PBE0-D3(BJ)//ωB97X-D3(BJ) predicts that the gas-phase dissociative electron attachment e⁻ + La(NH2)(OiPr)2 → La(NH2)(OiPr) + OiPr⁻ (remark: not checked against measurements) has a thermochemical threshold E$_{th}$(0 K) of 2.92 eV.

HSE06 on r²SCAN geometries predicts that MgZnO2 (Pmc21) with Mo on 6.25% of the Mg sites (1.3×10²¹ cm⁻³) (ordered alloy, periodic array of neutral dopants, at the undoped r2SCAN lattice, site symmetry 1, no spin-orbit coupling) (remark: not checked against measurements; another form is close in energy, and other methods may prefer it) has an average minority-spin Mo d-level energy in the conduction band above the valence-band edge of 6.30 eV, a bottom of the minority-spin Mo d level in the conduction band above the valence band edge of 5.84 eV, a maximum energy of the minority-spin Mo d level within the conduction band above the VBM of 7.19 eV, a fractional occupation of the conduction-band Mo d level in the minority spin channel of 0.0 % and a share on Mo of the minority-spin Mo d level in the conduction band of 59 %.

optB86b-vdW on r²SCAN geometries gives dissolved Ti in MoP (space group P-6m2) (rich limits set by the pure elements or spontaneous vacancies, ignoring other compounds) (remark: not checked against measurements) an equilibrium activation energy for diffusion by the interstitial mechanism, relative to its most stable site (Mo-rich limit) of 7.19 eV and an equilibrium activation energy for diffusion by the interstitial mechanism, relative to its most stable site (P-rich limit) of 8.56 eV.

LAK on r²SCAN geometries predicts that an O atom (bonded to 1 In, 1 Ga and 1 Zn; 3.18 Å from the defect) at interstitial H (charge -1; as a hydroxyl; nearest metals Ga at 2.3 Å, Ga at 2.3 Å, Ga at 2.7 Å, In at 2.8 Å and In at 2.9 Å) in amorphous In-Ga-Zn oxide (In:Ga:Zn = 2:3:1) (remark: such values missed their lab check; a learned potential made the glass; metals trap two of the electrons, and in HSE06 such forms are almost never as stable as charge +1) has a C_Q(¹⁷O) of 4.56 MHz.

DD-PBE0 on HSE06 geometries predicts that an aluminum-for-zirconium substitution paired with an yttrium-for-hafnium substitution in HfZrO$_4$ (hafnium zirconate) (space group Pc) (polar orthorhombic phase, Hf and Zr in alternate (001) planes, charge -1, spin 1/2, about C1 symmetry, nucleus: Hf with 7 O at 2.01 to 2.29 Å, 3.22 Å from the atom with the most spin) (remark: this charge is never the stable one) has an atomic spin population (Voronoi partitioning) of -0.003 electrons.

LAK on r²SCAN geometries predicts that an O atom (of a hydroxyl; neighbours In at 2.19 Å (which has 6 O), In at 2.34 Å (6 O), In at 2.49 Å (6 O); H at 0.979 Å; 0.98 Å from the defect) at interstitial H (charge +1; as a hydroxyl; nearest metals In at 2.5 Å, In at 2.7 Å, In at 2.7 Å, In at 2.8 Å and In at 2.9 Å) in indium gallium oxide (amorphous, 2 In per 1 Ga) (remark: such values missed their lab check; a learned potential made the glass) has a C_Q(¹⁷O) of -4.96 MHz and an EFG asymmetry parameter η of 0.49.

binary-encounter-Bethe (BEB) theory on G0W0 levels//ωB97X-D3(BJ) gives gaseous TiCl3I (name: trichloroiodotitanium) (remark: not checked against measurements) an electron-impact TICS at 12 eV of 0.590 Å², an electron-impact TICS at 15 eV of 3.34 Å², an electron-impact TICS at 20 eV of 8.10 Å², an electron-impact TICS at 30 eV of 13.9 Å², an electron-impact TICS at 50 eV of 18.0 Å² and an electron-impact TICS at 70 eV of 18.5 Å².

r²SCAN+rVV10 predicts that the reaction ZnEt2 → ZnEt* + Et* (dissociative adsorption) on clean Ag(111) (1.15 nm² surface cell) has a q$_B$(reacting Ag, TS) of 0.06 e, a q$_B$(reacting Zn, TS) of 0.57 e and a q$_B$(reacting C, TS) of -0.18 e.

PBE0-D3(BJ)/SMD//B3LYP-D4 with 12 explicit outer waters predicts that the aqueous reduction reaction [VOF$_3$(H$_2$O)]⁻ + H$_2$O + H⁺ + e⁻ ⟶ [VF$_3$(OH)(H$_2$O)$_2$]⁻ (remark: the method's mean absolute error on like measurements is 0.19 V) has an E°_red (vs. SHE) of 0.28 V.

PBE0-D3(BJ)//ωB97X-D3(BJ) predicts that the product complex of the gas-phase oxygen transfer Ir(hfac)(CO)2 + N2O → IrO(hfac)(CO)2 + N2 (singlet; hfac: hexafluoroacetylacetonate) (remark: not checked against measurements; spin-contaminated) has an enthalpy relative to the separated reactants at 298 K of 119.6 kJ mol⁻¹.

rev-vdW-DF2 predicts that Si-terminated HfSi(210) (lattice constants b < c < a) with adsorbed COOH has a Bader charge on the adsorbate (net) of -1.36 e, a work function shift on adsorption at 1 adsorbate per 1.07 nm² of -0.06 eV and a wavenumber of the stiffest harmonic adsorbate mode of 3486 cm⁻¹.

r2SCAN meta-GGA gives an In atom (bonded to 5 O at 2.08 to 2.29 Å) in indium zinc oxide (amorphous, 1 In per 2 Zn) (pristine, quenched model 7) (remark: such values missed their lab check, which had only other elements; a learned potential made the glass) an indium-115 quadrupolar coupling C_Q of 345 MHz and an EFG asymmetry parameter η of 0.46.